Simulation summary

When gaseous CF2ICF2I (name: tetrafluoro-1,2-diiodoethane) is calculated with ωB97X-D3(BJ), the Hirshfeld atomic charge of each I is 0.04 e, the Hirshfeld atomic charge of each C is 0.08 e and the Hirshfeld atomic charge of each F is -0.06 e.